Simulation summary

Q: What does r2SCAN+rVV10 give for BiAs3 in Pmm2?
A: The bare intraband plasma frequency ħω_p is 1.94 eV, the unscreened plasma energy (minimum over polarisation directions) is 1.31 eV, the energy of the lowest plasmon mode is 17.53 eV, the solar absorptance αs (opaque) is 37 %, the visible light transmittance of a 10 nm film is 14 % and the width of the hyperbolic region is 0.22 eV.

Task: estimate the r2SCAN result for rhombohedral Ti₂BiS in R3̄m, no. 166.
Answer: bare intraband plasma frequency ħω_p 3.53 eV, unscreened plasma energy (minimum over polarisation directions) 2.72 eV, energy of the lowest plasmon mode 18.84 eV, plasmonic quality factor −ε1/ε2 at 633 nm 0.12, solar absorptance αs (opaque) 42 % and visible light transmittance of a 10 nm film 25 %

Q: What does r2SCAN give for monoclinic FeNi in C2/m, no. 12?
A: The bare intraband plasma frequency ħω_p is 6.55 eV, the unscreened plasma energy (minimum over polarisation directions) is 6.09 eV, the energy of the lowest plasmon mode is 12.03 eV, the plasmonic quality factor −ε1/ε2 at 633 nm is 0.31, the solar absorptance αs (opaque) is 34 % and the visible light transmittance of a 10 nm film is 20 %.

Q: What does r2SCAN give for hexagonal Zr₅Ti in P6̄2m, no. 189?
A: The bare intraband plasma frequency ħω_p is 2.70 eV, the unscreened plasma energy (minimum over polarisation directions) is 2.52 eV, the energy of the lowest plasmon mode is 9.42 eV, the plasmonic quality factor −ε1/ε2 at 633 nm is 0.07, the solar absorptance αs (opaque) is 37 % and the visible light transmittance of a 10 nm film is 16 %.

Q: What does r2SCAN give for orthorhombic IrAgGa₄ in Cmmm, no. 65?
A: The bare intraband plasma frequency ħω_p is 5.27 eV, the unscreened plasma energy (minimum over polarisation directions) is 4.90 eV, the energy of the lowest plasmon mode is 15.22 eV, the plasmonic quality factor −ε1/ε2 at 633 nm is 0.17, the solar absorptance αs (opaque) is 43 % and the visible light transmittance of a 10 nm film is 27 %.

Q: What does r2SCAN give for TiCuSn in P63/mmc?
A: The bare intraband plasma frequency ħω_p is 2.26 eV, the unscreened plasma energy (minimum over polarisation directions) is 1.52 eV, the energy of the lowest plasmon mode is 15.31 eV, the solar absorptance αs (opaque) is 50 %, the visible light transmittance of a 10 nm film is 32 % and the width of the hyperbolic region is 0.00 eV.

Q: What does r2SCAN+rVV10 give for orthorhombic KBi₂Cl₈ in Cmmm, no. 65?
A: The bare intraband plasma frequency ħω_p is 2.24 eV, the unscreened plasma energy (minimum over polarisation directions) is 0.04 eV, the energy of the lowest plasmon mode is 1.73 eV, the interband transition threshold is 3.45 eV, the transparency bandwidth above the plasmon resonance is 1.72 eV and the solar absorptance αs (opaque) is 75 %.

Q: What does r2SCAN give for orthorhombic Pd₆PtAg₅ in Immm, no. 71?
A: The bare intraband plasma frequency ħω_p is 4.26 eV, the unscreened plasma energy (minimum over polarisation directions) is 3.87 eV, the plasmonic quality factor −ε1/ε2 at 633 nm is 0.56, the solar absorptance αs (opaque) is 33 %, the visible light transmittance of a 10 nm film is 29 % and the width of the hyperbolic region is 0.00 eV.

Task: estimate the r2SCAN result for YMg15 in P-6m2.
Answer: bare intraband plasma frequency ħω_p 4.27 eV, unscreened plasma energy (minimum over polarisation directions) 2.98 eV, energy of the lowest plasmon mode 10.94 eV, plasmonic quality factor −ε1/ε2 at 633 nm 2.0, solar absorptance αs (opaque) 16 % and visible light transmittance of a 10 nm film 25 %

Q: What does r2SCAN give for monoclinic CuAgAu in P2₁/m, no. 11?
A: The bare intraband plasma frequency ħω_p is 7.30 eV, the unscreened plasma energy (minimum over polarisation directions) is 6.59 eV, the plasmonic quality factor −ε1/ε2 at 633 nm is 1.7, the solar absorptance αs (opaque) is 23 %, the visible light transmittance of a 10 nm film is 42 % and the width of the hyperbolic region is 0.00 eV.

Task: estimate the r2SCAN result for Hf2Pd in I4/mmm.
Answer: bare intraband plasma frequency ħω_p 4.75 eV, unscreened plasma energy (minimum over polarisation directions) 4.59 eV, energy of the lowest plasmon mode 13.34 eV, plasmonic quality factor −ε1/ε2 at 633 nm 0.13, solar absorptance αs (opaque) 42 % and visible light transmittance of a 10 nm film 20 %

Q: What does r2SCAN give for tetragonal Sc₂Mg₃Ru in P4/mmm, no. 123?
A: The bare intraband plasma frequency ħω_p is 4.83 eV, the unscreened plasma energy (minimum over polarisation directions) is 4.63 eV, the energy of the lowest plasmon mode is 11.96 eV, the plasmonic quality factor −ε1/ε2 at 633 nm is 0.60, the solar absorptance αs (opaque) is 33 % and the visible light transmittance of a 10 nm film is 23 %.

Q: What does r2SCAN give for tetragonal SrIrZnSn₂ in P4/nmm, no. 129?
A: The bare intraband plasma frequency ħω_p is 4.69 eV, the unscreened plasma energy (minimum over polarisation directions) is 3.93 eV, the energy of the lowest plasmon mode is 12.46 eV, the solar absorptance αs (opaque) is 41 %, the visible light transmittance of a 10 nm film is 27 % and the width of the hyperbolic region is 0.00 eV.

Task: estimate the r2SCAN result for rhombohedral ScZrAs₂ in R3̄m, no. 166.
Answer: bare intraband plasma frequency ħω_p 4.86 eV, unscreened plasma energy (minimum over polarisation directions) 4.57 eV, energy of the lowest plasmon mode 18.01 eV, solar absorptance αs (opaque) 54 %, visible light transmittance of a 10 nm film 37 % and width of the hyperbolic region 0.00 eV

Task: estimate the r2SCAN+rVV10 result for YAg2SnCl8 in P2/m.
Answer: bare intraband plasma frequency ħω_p 1.52 eV, unscreened plasma energy (minimum over polarisation directions) 0.58 eV, energy of the lowest plasmon mode 0.91 eV, interband transition threshold 1.05 eV, transparency bandwidth above the plasmon resonance 0.13 eV and solar absorptance αs (opaque) 86 %

Q: What does r2SCAN give for Sc4AuSiN in Cmcm?
A: The bare intraband plasma frequency ħω_p is 1.30 eV, the energy of the lowest plasmon mode is 13.76 eV, the solar absorptance αs (opaque) is 51 %, the visible light transmittance of a 10 nm film is 25 %, the width of the hyperbolic region is 0.00 eV and the mean ε2 over 800–2500 nm (interband only, no Drude term) is 25.

Q: What does r2SCAN give for orthorhombic CaLaNi₄In₂ in Pmm2, no. 25?
A: The bare intraband plasma frequency ħω_p is 3.69 eV, the unscreened plasma energy (minimum over polarisation directions) is 3.54 eV, the energy of the lowest plasmon mode is 12.02 eV, the plasmonic quality factor −ε1/ε2 at 633 nm is 0.31, the solar absorptance αs (opaque) is 39 % and the visible light transmittance of a 10 nm film is 29 %.

Q: What does r2SCAN give for orthorhombic La₂RhIrIn₄ in Amm2, no. 38?
A: The bare intraband plasma frequency ħω_p is 3.64 eV, the unscreened plasma energy (minimum over polarisation directions) is 3.54 eV, the energy of the lowest plasmon mode is 12.65 eV, the solar absorptance αs (opaque) is 47 %, the visible light transmittance of a 10 nm film is 23 % and the width of the hyperbolic region is 0.00 eV.

Task: estimate the r2SCAN+rVV10 result for La3ZnN in Pm-3m.
Answer: bare intraband plasma frequency ħω_p 4.36 eV, energy of the lowest plasmon mode 11.39 eV, plasmonic quality factor −ε1/ε2 at 633 nm 0.43, solar absorptance αs (opaque) 42 %, visible light transmittance of a 10 nm film 29 % and mean ε2 over 800–2500 nm (interband only, no Drude term) 17

Task: estimate the r2SCAN result for orthorhombic Ca₂CuNiN₂ in Pmmm, no. 47.
Answer: bare intraband plasma frequency ħω_p 3.25 eV, unscreened plasma energy (minimum over polarisation directions) 0.52 eV, energy of the lowest plasmon mode 11.94 eV, interband transition threshold 0.60 eV, solar absorptance αs (opaque) 62 % and visible light transmittance of a 10 nm film 58 %

Task: estimate the r2SCAN result for tetragonal La₂Ni₃PtSn₄ in P4̄m2, no. 115.
Answer: bare intraband plasma frequency ħω_p 4.36 eV, unscreened plasma energy (minimum over polarisation directions) 3.90 eV, energy of the lowest plasmon mode 13.65 eV, plasmonic quality factor −ε1/ε2 at 633 nm 0.17, solar absorptance αs (opaque) 45 % and visible light transmittance of a 10 nm film 36 %

Q: What does r2SCAN give for tetragonal Sc₃RuZn₂ in P4/mmm, no. 123?
A: The bare intraband plasma frequency ħω_p is 5.15 eV, the unscreened plasma energy (minimum over polarisation directions) is 5.07 eV, the energy of the lowest plasmon mode is 13.25 eV, the solar absorptance αs (opaque) is 47 %, the visible light transmittance of a 10 nm film is 28 % and the width of the hyperbolic region is 0.00 eV.

Task: estimate the r2SCAN result for hexagonal Cu₁₃Zn₃ in P6̄m2, no. 187.
Answer: bare intraband plasma frequency ħω_p 7.73 eV, unscreened plasma energy (minimum over polarisation directions) 7.65 eV, energy of the lowest plasmon mode 11.14 eV, plasmonic quality factor −ε1/ε2 at 633 nm 2.2, solar absorptance αs (opaque) 19 % and visible light transmittance of a 10 nm film 37 %

Task: estimate the r2SCAN result for hexagonal CaPd₂Sn in P6₃/mmc, no. 194.
Answer: bare intraband plasma frequency ħω_p 6.16 eV, unscreened plasma energy (minimum over polarisation directions) 4.76 eV, energy of the lowest plasmon mode 11.28 eV, plasmonic quality factor −ε1/ε2 at 633 nm 0.51, solar absorptance αs (opaque) 35 % and visible light transmittance of a 10 nm film 48 %

Q: What does r2SCAN give for tetragonal Ca₂PdPt₄Si₃ in P4̄m2, no. 115?
A: The bare intraband plasma frequency ħω_p is 4.18 eV, the unscreened plasma energy (minimum over polarisation directions) is 3.42 eV, the energy of the lowest plasmon mode is 15.23 eV, the plasmonic quality factor −ε1/ε2 at 633 nm is 0.35, the solar absorptance αs (opaque) is 39 % and the visible light transmittance of a 10 nm film is 32 %.

Task: estimate the r2SCAN result for Sc5RuIn2 in Pbam.
Answer: bare intraband plasma frequency ħω_p 2.21 eV, unscreened plasma energy (minimum over polarisation directions) 2.04 eV, energy of the lowest plasmon mode 13.01 eV, plasmonic quality factor −ε1/ε2 at 633 nm 0.04, solar absorptance αs (opaque) 44 % and visible light transmittance of a 10 nm film 28 %

Q: What does r2SCAN give for Cu3GeSe2S2 in Fmm2?
A: The bare intraband plasma frequency ħω_p is 2.87 eV, the unscreened plasma energy (minimum over polarisation directions) is 2.66 eV, the energy of the lowest plasmon mode is 1.41 eV, the transparency bandwidth above the plasmon resonance is 0.15 eV, the solar absorptance αs (opaque) is 69 % and the visible light transmittance of a 10 nm film is 62 %.

Q: What does r2SCAN give for tetragonal FePt₄Ag in P4/mmm, no. 123?
A: The bare intraband plasma frequency ħω_p is 6.88 eV, the unscreened plasma energy (minimum over polarisation directions) is 4.25 eV, the plasmonic quality factor −ε1/ε2 at 633 nm is 0.58, the solar absorptance αs (opaque) is 28 %, the visible light transmittance of a 10 nm film is 18 % and the width of the hyperbolic region is 0.00 eV.

Task: estimate the r2SCAN result for LaNi2Ga3 in Cmcm.
Answer: bare intraband plasma frequency ħω_p 3.24 eV, unscreened plasma energy (minimum over polarisation directions) 2.94 eV, energy of the lowest plasmon mode 14.13 eV, solar absorptance αs (opaque) 44 %, visible light transmittance of a 10 nm film 23 % and width of the hyperbolic region 0.00 eV

Task: estimate the r2SCAN result for tetragonal Sr₂RhPd₃Sn₄ in P4̄m2, no. 115.
Answer: bare intraband plasma frequency ħω_p 4.66 eV, unscreened plasma energy (minimum over polarisation directions) 3.16 eV, energy of the lowest plasmon mode 12.06 eV, plasmonic quality factor −ε1/ε2 at 633 nm 0.92, solar absorptance αs (opaque) 35 % and visible light transmittance of a 10 nm film 42 %

Task: estimate the r2SCAN result for tetragonal Pd₄Pt₄Sn in I4/mmm, no. 139.
Answer: bare intraband plasma frequency ħω_p 5.54 eV, unscreened plasma energy (minimum over polarisation directions) 5.28 eV, plasmonic quality factor −ε1/ε2 at 633 nm 0.66, solar absorptance αs (opaque) 28 %, visible light transmittance of a 10 nm film 22 % and width of the hyperbolic region 0.00 eV

Task: estimate the r2SCAN result for Hf6CoBi2 in P-62m.
Answer: bare intraband plasma frequency ħω_p 3.27 eV, unscreened plasma energy (minimum over polarisation directions) 1.69 eV, energy of the lowest plasmon mode 18.02 eV, solar absorptance αs (opaque) 46 %, visible light transmittance of a 10 nm film 25 % and width of the hyperbolic region 0.00 eV